[r2SCAN+U and PBEsol+U] Co₃MnSe₄ in P-43m: effective e33 along the optimum direction = 0.26 C m⁻², highest longitudinal piezoelectric charge constant d = 6.1 pC/N, highest piezoelectric d constant for shear deformation = 10.5 pC/N, absolute value of the hydrostatic piezoelectric charge coefficient = 0.0 pC/N, maximum longitudinal piezoelectric voltage coefficient = 63.2 mV m/N, max. coupling kt² = 1.2 %
[r2SCAN+rVV10 and r2SCAN] AgCdInS₃ in Cm: effective e33 along the optimum direction = 0.45 C m⁻², highest longitudinal piezoelectric charge constant d = 10.6 pC/N, highest piezoelectric d constant for shear deformation = 19.5 pC/N, absolute value of the hydrostatic piezoelectric charge coefficient = 0.3 pC/N, maximum longitudinal piezoelectric voltage coefficient = 120 mV m/N, max. coupling kt² = 2.6 %
[r2SCAN+rVV10 and r2SCAN] Mg₅STe₄ in P3m1: effective e33 along the optimum direction = 0.41 C m⁻², highest longitudinal piezoelectric charge constant d = 10.3 pC/N, highest piezoelectric d constant for shear deformation = 15.3 pC/N, absolute value of the hydrostatic piezoelectric charge coefficient = 0.9 pC/N, maximum longitudinal piezoelectric voltage coefficient = 138 mV m/N, max. coupling kt² = 3.5 %
[r²SCAN] alpha-O₈Pb₃V₂: effective e33 along the optimum direction = 1.88 C m⁻², highest longitudinal piezoelectric charge constant d = 32.1 pC/N, highest piezoelectric d constant for shear deformation = 51.6 pC/N, absolute value of the hydrostatic piezoelectric charge coefficient = 38.1 pC/N, maximum longitudinal piezoelectric voltage coefficient = 97.8 mV m/N, max. coupling kt² = 18.5 %
[r2SCAN+rVV10 and r2SCAN] LiC5H3O4N2·H2O in P1: effective e33 along the optimum direction = 0.51 C m⁻², highest longitudinal piezoelectric charge constant d = 10.5 pC/N, highest piezoelectric d constant for shear deformation = 18.0 pC/N, absolute value of the hydrostatic piezoelectric charge coefficient = 4.7 pC/N, maximum longitudinal piezoelectric voltage coefficient = 283 mV m/N, max. coupling kt² = 6.9 %
[r2SCAN and HSE06] AgCr₄InSe₈ in F-43m: effective e33 along the optimum direction = 0.02 C m⁻², highest longitudinal piezoelectric charge constant d = 0.3 pC/N, highest piezoelectric d constant for shear deformation = 0.5 pC/N, absolute value of the hydrostatic piezoelectric charge coefficient = 0.0 pC/N, maximum longitudinal piezoelectric voltage coefficient = 2.9 mV m/N, max. coupling kt² = 0.0 %
[r2SCAN+rVV10 and r2SCAN] Ag₃NbS₂Se₂ in Cmm2: effective e33 along the optimum direction = 0.06 C m⁻², highest longitudinal piezoelectric charge constant d = 4.5 pC/N, highest piezoelectric d constant for shear deformation = 8.5 pC/N, absolute value of the hydrostatic piezoelectric charge coefficient = 0.1 pC/N, maximum longitudinal piezoelectric voltage coefficient = 90.4 mV m/N, max. coupling kt² = 0.2 %
[r2SCAN+rVV10 and r2SCAN] Cd₄Se₃Te in R3m: effective e33 along the optimum direction = 0.24 C m⁻², highest longitudinal piezoelectric charge constant d = 5.2 pC/N, highest piezoelectric d constant for shear deformation = 8.4 pC/N, absolute value of the hydrostatic piezoelectric charge coefficient = 0.5 pC/N, maximum longitudinal piezoelectric voltage coefficient = 56.3 mV m/N, max. coupling kt² = 0.8 %
[r2SCAN+rVV10 and r2SCAN] AlGaSb₂ in P-4m2: effective e33 along the optimum direction = 0.17 C m⁻², highest longitudinal piezoelectric charge constant d = 2.0 pC/N, highest piezoelectric d constant for shear deformation = 3.6 pC/N, absolute value of the hydrostatic piezoelectric charge coefficient = 0.0 pC/N, maximum longitudinal piezoelectric voltage coefficient = 16.8 mV m/N, max. coupling kt² = 0.2 %
[r2SCAN and HSE06] CaCuO₃Sr in Imm2: effective e33 along the optimum direction = 0.30 C m⁻², highest longitudinal piezoelectric charge constant d = 1.8 pC/N, highest piezoelectric d constant for shear deformation = 5.1 pC/N, absolute value of the hydrostatic piezoelectric charge coefficient = 0.5 pC/N, maximum longitudinal piezoelectric voltage coefficient = 15.0 mV m/N, max. coupling kt² = 0.4 %
[r²SCAN] BLiO₄Si in I-4: effective e33 along the optimum direction = 0.37 C m⁻², highest longitudinal piezoelectric charge constant d = 2.1 pC/N, highest piezoelectric d constant for shear deformation = 6.1 pC/N, absolute value of the hydrostatic piezoelectric charge coefficient = 0.0 pC/N, maximum longitudinal piezoelectric voltage coefficient = 39.2 mV m/N, max. coupling kt² = 1.1 %
[r²SCAN] Al2SnO4 in Ama2: effective e33 along the optimum direction = 0.96 C m⁻², highest longitudinal piezoelectric charge constant d = 22.8 pC/N, highest piezoelectric d constant for shear deformation = 52.0 pC/N, absolute value of the hydrostatic piezoelectric charge coefficient = 9.8 pC/N, maximum longitudinal piezoelectric voltage coefficient = 226 mV m/N, max. coupling kt² = 12.5 %
[r2SCAN+U and HSE06] Fe₃O₆Rb₅ in I-42d: effective e33 along the optimum direction = 0.03 C m⁻², highest piezoelectric d constant for shear deformation = 3.2 pC/N, absolute value of the hydrostatic piezoelectric charge coefficient = 0.0 pC/N, max. coupling kt² = 0.0 %, peak electromechanical coupling k² of the shear thickness mode = 0.1 %, largest effective e31 of a substrate-clamped film = 0.10 C m⁻²
[r2SCAN+rVV10 and r2SCAN] CdMgSSe in R3m: effective e33 along the optimum direction = 0.34 C m⁻², highest longitudinal piezoelectric charge constant d = 6.4 pC/N, highest piezoelectric d constant for shear deformation = 10.8 pC/N, absolute value of the hydrostatic piezoelectric charge coefficient = 0.0 pC/N, maximum longitudinal piezoelectric voltage coefficient = 89.3 mV m/N, max. coupling kt² = 1.8 %
[r2SCAN+rVV10 and r2SCAN] Cu₂Te₄W in P-42m: effective e33 along the optimum direction = 0.07 C m⁻², highest longitudinal piezoelectric charge constant d = 2.1 pC/N, highest piezoelectric d constant for shear deformation = 6.7 pC/N, absolute value of the hydrostatic piezoelectric charge coefficient = 0.0 pC/N, maximum longitudinal piezoelectric voltage coefficient = 24.5 mV m/N, max. coupling kt² = 0.2 %
[r2SCAN+rVV10 and r2SCAN] BiOSbSr₄ in I4mm: effective e33 along the optimum direction = 1.18 C m⁻², highest longitudinal piezoelectric charge constant d = 24.1 pC/N, highest piezoelectric d constant for shear deformation = 22.7 pC/N, absolute value of the hydrostatic piezoelectric charge coefficient = 12.9 pC/N, maximum longitudinal piezoelectric voltage coefficient = 129 mV m/N, max. coupling kt² = 12.8 %
[r2SCAN+rVV10 and r2SCAN] AgInAl4Te8 in C2: effective e33 along the optimum direction = 0.12 C m⁻², highest longitudinal piezoelectric charge constant d = 2.4 pC/N, highest piezoelectric d constant for shear deformation = 4.8 pC/N, absolute value of the hydrostatic piezoelectric charge coefficient = 0.2 pC/N, maximum longitudinal piezoelectric voltage coefficient = 26.0 mV m/N, max. coupling kt² = 0.2 %
[r²SCAN] BaSrY4O8 in Pmc21: effective e33 along the optimum direction = 0.24 C m⁻², highest longitudinal piezoelectric charge constant d = 1.9 pC/N, highest piezoelectric d constant for shear deformation = 3.0 pC/N, absolute value of the hydrostatic piezoelectric charge coefficient = 0.5 pC/N, maximum longitudinal piezoelectric voltage coefficient = 10.2 mV m/N, max. coupling kt² = 0.2 %
[r2SCAN and HSE06] O₆RuSbSc in P4₂nm: effective e33 along the optimum direction = 0.28 C m⁻², highest longitudinal piezoelectric charge constant d = 1.7 pC/N, highest piezoelectric d constant for shear deformation = 2.9 pC/N, absolute value of the hydrostatic piezoelectric charge coefficient = 1.3 pC/N, maximum longitudinal piezoelectric voltage coefficient = 12.9 mV m/N, max. coupling kt² = 0.1 %
[r²SCAN] AuGaTi in F-43m: effective e33 along the optimum direction = 0.35 C m⁻², highest longitudinal piezoelectric charge constant d = 2.4 pC/N, highest piezoelectric d constant for shear deformation = 4.1 pC/N, absolute value of the hydrostatic piezoelectric charge coefficient = 0.0 pC/N, maximum longitudinal piezoelectric voltage coefficient = 10.3 mV m/N, max. coupling kt² = 0.2 %
[r2SCAN+U and HSE06] BiCrO₆Sn in P4₂nm: effective e33 along the optimum direction = 0.08 C m⁻², highest longitudinal piezoelectric charge constant d = 0.4 pC/N, highest piezoelectric d constant for shear deformation = 0.6 pC/N, absolute value of the hydrostatic piezoelectric charge coefficient = 0.2 pC/N, maximum longitudinal piezoelectric voltage coefficient = 4.0 mV m/N, max. coupling kt² = 0.0 %
[r2SCAN+rVV10 and r2SCAN] MgCd4S5 in R3m: effective e33 along the optimum direction = 0.40 C m⁻², highest longitudinal piezoelectric charge constant d = 7.7 pC/N, highest piezoelectric d constant for shear deformation = 13.3 pC/N, absolute value of the hydrostatic piezoelectric charge coefficient = 0.0 pC/N, maximum longitudinal piezoelectric voltage coefficient = 99.9 mV m/N, max. coupling kt² = 2.2 %
[r²SCAN] Sm3CuSnS7 in P63: effective e33 along the optimum direction = 1.12 C m⁻², highest longitudinal piezoelectric charge constant d = 41.2 pC/N, highest piezoelectric d constant for shear deformation = 44.0 pC/N, absolute value of the hydrostatic piezoelectric charge coefficient = 11.8 pC/N, maximum longitudinal piezoelectric voltage coefficient = 227 mV m/N, max. coupling kt² = 13.3 %
[r²SCAN] Ru2As3P in Pm: effective e33 along the optimum direction = 0.15 C m⁻², highest longitudinal piezoelectric charge constant d = 0.5 pC/N, highest piezoelectric d constant for shear deformation = 1.1 pC/N, absolute value of the hydrostatic piezoelectric charge coefficient = 0.4 pC/N, maximum longitudinal piezoelectric voltage coefficient = 1.9 mV m/N, max. coupling kt² = 0.0 %
[r2SCAN+rVV10 and r2SCAN] LiBrO₄·3H₂O in P6₃mc: effective e33 along the optimum direction = 0.13 C m⁻², highest longitudinal piezoelectric charge constant d = 3.7 pC/N, highest piezoelectric d constant for shear deformation = 2.9 pC/N, absolute value of the hydrostatic piezoelectric charge coefficient = 4.0 pC/N, maximum longitudinal piezoelectric voltage coefficient = 77.9 mV m/N, max. coupling kt² = 1.1 %
[r²SCAN] Ag₂BeGeSe₄ in I-4: effective e33 along the optimum direction = 0.24 C m⁻², absolute value of the hydrostatic piezoelectric charge coefficient = 0.0 pC/N, max. coupling kt² = 0.6 %, largest effective e31 of a substrate-clamped film = 0.36 C m⁻², maximum energy harvesting figure of merit = 1.3 GPa
[r2SCAN+U and HSE06] BaNiFeF7 in Cc: effective e33 along the optimum direction = 0.18 C m⁻², highest longitudinal piezoelectric charge constant d = 2.3 pC/N, highest piezoelectric d constant for shear deformation = 4.0 pC/N, absolute value of the hydrostatic piezoelectric charge coefficient = 2.0 pC/N, maximum longitudinal piezoelectric voltage coefficient = 26.3 mV m/N, max. coupling kt² = 0.4 %
[r²SCAN] CaO₆SnTe in P312: effective e33 along the optimum direction = 0.17 C m⁻², highest longitudinal piezoelectric charge constant d = 1.2 pC/N, highest piezoelectric d constant for shear deformation = 2.5 pC/N, absolute value of the hydrostatic piezoelectric charge coefficient = 0.0 pC/N, maximum longitudinal piezoelectric voltage coefficient = 13.6 mV m/N, max. coupling kt² = 0.1 %
[r2SCAN+U and HSE06] Fe₂O₆ScSn in P1: effective e33 along the optimum direction = 0.57 C m⁻², highest longitudinal piezoelectric charge constant d = 2.5 pC/N, highest piezoelectric d constant for shear deformation = 7.0 pC/N, absolute value of the hydrostatic piezoelectric charge coefficient = 1.6 pC/N, maximum longitudinal piezoelectric voltage coefficient = 17.8 mV m/N, max. coupling kt² = 0.8 %
[r²SCAN] GaMoO₆Sc in P4₂nm: effective e33 along the optimum direction = 1.43 C m⁻², highest longitudinal piezoelectric charge constant d = 7.3 pC/N, highest piezoelectric d constant for shear deformation = 16.8 pC/N, absolute value of the hydrostatic piezoelectric charge coefficient = 4.3 pC/N, maximum longitudinal piezoelectric voltage coefficient = 19.2 mV m/N, max. coupling kt² = 1.9 %
[r²SCAN] Cu₂SSe₃SiZn in Cm: effective e33 along the optimum direction = 0.09 C m⁻², highest longitudinal piezoelectric charge constant d = 0.8 pC/N, highest piezoelectric d constant for shear deformation = 1.3 pC/N, absolute value of the hydrostatic piezoelectric charge coefficient = 0.8 pC/N, maximum longitudinal piezoelectric voltage coefficient = 8.6 mV m/N, max. coupling kt² = 0.1 %
[r²SCAN] AsB₂P in P-4m2: effective e33 along the optimum direction = 0.18 C m⁻², highest longitudinal piezoelectric charge constant d = 0.5 pC/N, highest piezoelectric d constant for shear deformation = 0.9 pC/N, absolute value of the hydrostatic piezoelectric charge coefficient = 0.0 pC/N, maximum longitudinal piezoelectric voltage coefficient = 6.5 mV m/N, max. coupling kt² = 0.1 %